Calculated properties

formula & space group & method & remark & energy relative to the composition-weighted average of In5As2Sb3 and Al5As2Sb3 in their Cm forms [meV/atom] \\
\hline
InAl4As2Sb3 & Cm, No. 8 & LDA & doubtful: it includes the strain energy of another functional's geometry & 5.993 \\